Calculated properties

When Al-site Zn complexed with O-site C in alpha-aluminium oxide in #167 (charge +2, spin 1/2, about C1 symmetry, nucleus: O with 1 C at 1.41 Å and 2 Al at 1.88 to 1.98 Å, 1.41 Å from the atom with the most spin) is calculated with PBEsol on HSE06 geometries, the a_iso(¹⁷O) is -3.84 MHz, the ¹⁷O anisotropic HFCC A_aniso (A∥ = A_iso + 2A_aniso) is -15.4 MHz, the eQV_zz/h at the ¹⁷O nucleus is -7.40 MHz and the net unpaired spin inside the atomic Voronoi polyhedron is 0.085 electrons.
When S on O's site next to Sr on Hf's site in monoclinic HfO2 in P21/c (charge -1, spin 1/2, on the O site with 3 Hf at a mean 2.08 Å, about C1 symmetry, nucleus: O with 3 Hf at 2.09 to 2.15 Å, 2.56 Å from the atom with the most spin) is calculated with hybrid DFT (HSE06) (remark: this charge is never the stable one), the a_iso(¹⁷O) is -10.2 MHz, the ¹⁷O anisotropic HFCC A_aniso (A∥ = A_iso + 2A_aniso) is -6.17 MHz, the net unpaired spin inside the atomic Voronoi polyhedron is 0.037 electrons, the s contribution to the site's PAW-sphere spin magnetisation is 0.001 electrons and the p-orbital spin population in the atom's PAW sphere is 0.029 electrons.
We ran PBEsol on HSE06 geometries on Hf-site Ta complexed with Hf-site Sr in hafnium zirconate (HfZrO4) in #7 (polar orthorhombic phase, Hf and Zr in alternate (001) planes, charge 0, spin 1/2, about C1 symmetry, nucleus: O with 1 Hf at 2.08 Å, 1 O at 2.08 Å, 1 Zr at 2.10 Å and 1 Sr at 2.33 Å, with the most spin) (remark: this charge is never the stable one) and found that its a_iso(¹⁷O) is -36.3 MHz, its ¹⁷O anisotropic HFCC A_aniso (A∥ = A_iso + 2A_aniso) is -78.5 MHz, its eQV_zz/h at the ¹⁷O nucleus is -7.61 MHz and its net unpaired spin inside the atomic Voronoi polyhedron is 0.499 electrons.
When an O vacancy defect complexed with Zr-site Ga in monoclinic zirconium oxide in #14 (charge 0, spin 1/2, on the O site with 3 Zr at a mean 2.09 Å, about C1 symmetry, nucleus: O with 3 Zr at 2.06 to 2.17 Å, 4.58 Å from the atom with the most spin) is calculated with r2SCAN on HSE06 geometries (remark: this charge is never the stable one; in a test radical the isotropic part was over 25% off the all-electron value), the a_iso(¹⁷O) is -15.0 MHz and the ¹⁷O anisotropic HFCC A_aniso (A∥ = A_iso + 2A_aniso) is -5.22 MHz.